Simulation summary

## 4H-SiC in P63mc, silicon-site iron, lowest formation energy configuration for each q
DFT-HSE06 results
remark: not checked against measurements
transition level above valence band (0/-1): 0.96 eV
pressure coefficient of the transition level's height above the valence band (0/-1): 9 meV/GPa
pressure coefficient of the transition level's depth below the conduction band (0/-1): -7 meV/GPa

## diamond cubic Si, complex formed by substitutional gallium and substitutional platinum, μ_tot(q = +1) = 0 μB, μ_tot(q = 0) = 1 μB
DFT-HSE06 results
transition level above valence band (+1/0): 0.43 eV
transition level below conduction band (+1/0): 0.71 eV

## wurtzite AlN in P63mc, N on Al's site, net spin 1 μB at charge +1 and 0 μB at charge 0
HISS results
remark: this method missed its lab check
transition level above valence band (+1/0): 2.71 eV
transition level below conduction band (+1/0): 3.91 eV

## V_Ge in free-standing monolayer GeSe (puckered)
dielectric-dependent range-separated hybrid r²SCAN results
remark: one charge is never the lowest in HSE06 (negative U); such values missed their lab check
transition level above valence band (+1/0): -0.16 eV
transition level below conduction band (+1/0): 2.81 eV
transition level relative to the vacuum level (+1/0): -5.67 eV

## 2H-WS2 in P63/mmc, Bi on S's site
DFT-HSE06 results
remark: spin-orbit coupling matters here, and is left out; not checked against measurements
transition level above valence band (0/-1): 0.20 eV
transition level below conduction band (0/-1): 1.39 eV

## an extra Cu atom in amorphous Zn2SiO4, mean over cells' lowest sites
PBEsol on r²SCAN geometries results
remark: not checked against measurements; a learned potential made the glass; a charge between them is left out, as it didn't stay on the guest
transition level above valence band (+1/-1): 2.26 eV

## single Li atom adsorbed on a suspended h-BN monolayer
rev-vdW-DF2 results
remark: such values missed their lab check
transition level above valence band (+1/0): 2.32 eV
transition level relative to the vacuum level (+1/0): -3.65 eV

## CH_S in free-standing monolayer 1T-HfS2
DFT-HSE06 results
remark: such values missed their lab check
transition level above valence band (+1/-1): 0.87 eV
transition level below conduction band (+1/-1): 1.32 eV
transition level relative to the vacuum level (+1/-1): -6.19 eV

## wurtzite GaN in P63mc, interstitial N, in its lowest form at each charge
DFT-HSE06 results
remark: not checked against measurements
transition level above valence band (0/-1): 2.60 eV
pressure coefficient of the transition level's height above the valence band (0/-1): 2 meV/GPa
pressure coefficient of the transition level's depth below the conduction band (0/-1): 36 meV/GPa

## zincite (ZnO), zinc-site ruthenium, lowest formation energy configuration for each q
HSEsol results
remark: not checked against measurements
transition level above valence band (+1/0): 2.20 eV
pressure coefficient of the transition level's height above the valence band (+1/0): -11 meV/GPa
pressure coefficient of the transition level's depth below the conduction band (+1/0): 25 meV/GPa

## monolayer puckered SnSe (free-standing) containing Se_Sn
r²SCAN+rVV10 results
remark: one charge is never the lowest in HSE06 (negative U); such values missed their lab check
transition level above valence band (+2/+1): -0.25 eV
transition level below conduction band (+2/+1): 1.63 eV
transition level relative to the vacuum level (+2/+1): -4.90 eV

## Li atom dissolved interstitially in amorphous Si2N2O, lowest-energy site per supercell, averaged over supercells
HSE06 on r²SCAN geometries results
remark: not checked against measurements; a learned potential made the glass; the guest binds to a flaw of the glass in some cells; charge or spin leaves the guest in some cells
transition level above valence band (+1/0): 3.15 eV